Calculated properties

Calculations on Li2CaMgBr4Cl2 (P1) (-2% uniaxial strain along [010]) with DFT-PBEsol yield a static dielectric constant of 8.7. With DFT-PBEsol, we obtain for RbLiCdO2 (C2/m) (+2% biaxial strain in the (001) plane) a static dielectric constant of 10.0. With DFT-PBEsol, we obtain for AlGaSb2O8 (P2) (-1% biaxial strain in the (001) plane) a static dielectric constant of 12.4. With DFT-r2SCAN, we obtain for perovskite lanthanum lutetium oxide (+2% uniaxial strain along [100]) a static dielectric constant of 32.5. Measurements on unstrained LaLuO3 (perovskite, Pnma) find a static permittivity of 22 (single crystal). With DFT-PBEsol, we obtain for Rb2InSbTe4 (P2/m) (on the lattice of Rb2YSbTe4) (remark: doubtful) a static dielectric constant of 29.5. Calculations on Li2RhO2F (P-3m1) with r²SCAN+D3(BJ) yield a static dielectric constant of 15.4. With DFT-PBEsol, we obtain for AgSnCl3 (P1) a static dielectric constant of 17.4. With DFT-PBEsol, we obtain for Al2Se5 (I4/m) a static dielectric constant of 19.9. With DFT-r2SCAN, we obtain for Na2AcYS4 (P2/m) a static dielectric constant of 14.1. Calculations on YCoH6 (R-3m) with DFT-r2SCAN yield a static dielectric constant of 33.2. With DFT-PBEsol, we obtain for ordered Ba0.5Sr0.5O2 (Pmmn) (2 + 2 superlattice) a static dielectric constant of 11.3. Calculations on Cu2ScInS3Te (P1) with DFT-PBEsol (remark: doubtful) yield a static dielectric constant of 15.2. Calculations on MgAg2Te2 (P-3m1) with DFT (LDA) (remark: doubtful) yield a static dielectric constant of 24.4. With r²SCAN+D3(BJ), we obtain for Na3LaAc2Te6 (C2/m) a static dielectric constant of 13.4. With DFT-PBEsol, we obtain for SrCaNCl (P63mc) a static dielectric constant of 14.6. With DFT-PBEsol, we obtain for Mg3Nb2O8 (R-3m) a static dielectric constant of 8.8. Calculations on BaInSb (Cmc21) with DFT-PBEsol (remark: doubtful) yield a static dielectric constant of 19.5. Calculations on SnHfSi2O8 (P2/m) with DFT-PBEsol yield a static dielectric constant of 17.8. Calculations on Sr3PbS4 (Pm-3m) with DFT-PBEsol yield a static dielectric constant of 53.3. Calculations on Ti2Pt2GaSb (I-42d) with DFT-PBEsol (remark: doubtful) yield a static dielectric constant of 25.4. Calculations on BaB2GeO6 (R-3) with DFT-r2SCAN yield a static dielectric constant of 9.7. With DFT-r2SCAN, we obtain for BeO (beryllium monoxide) (P42/mnm) (+1.5% biaxial strain in the (110) plane) a static dielectric constant of 7.0. As measured, unstrained BeO (P63mc) has a static permittivity of 6.5 (ceramic, at 1 MHz). With r²SCAN+D3(BJ), we obtain for AgAlO2 (P63/mmc) (+0.75% biaxial strain in the (11-20) plane) a static dielectric constant of 10.1. Calculations on γ-magnesium orthogermanate (+2% biaxial strain in the (001) plane, other dimensions held) with DFT-PBEsol yield a static dielectric constant of 9.3. Calculations on K2NaLiZn2Se4 (C222) with DFT-r2SCAN yield a static dielectric constant of 12.5. Calculations on Rb4SnPbAs4 (I222) with DFT-PBEsol (remark: doubtful) yield a static dielectric constant of 14.4. Calculations on Mg2SiO4 (dimagnesium silicate) (Cmc21) (at 5 GPa) with DFT-PBEsol yield a static dielectric constant of 14.0. When Mg2SiO4 (forsterite, Pnma) at ambient pressure is measured, the static permittivity is 6.2 (298 K). With DFT-PBEsol, we obtain for Ba2HFBr2 (P-4m2) a static dielectric constant of 9.1. Calculations on CuAlSSe (Cc) with DFT-r2SCAN yield a static dielectric constant of 8.4. Calculations on InAl2N3 (P3m1) (+2.25% biaxial strain in the (10-10) plane, other dimensions held) with DFT-r2SCAN (remark: doubtful) yield a static dielectric constant of 10.2. Calculations on Sn3GeO8 (P-4m2) (+2% biaxial strain in the (110) plane) with r²SCAN+D3(BJ)-ATM yield a static dielectric constant of 14.2. With DFT-r2SCAN, we obtain for Li3TaSe2Te2 (Cmm2) (-0.75% uniaxial strain along [010]) a static dielectric constant of 4.5.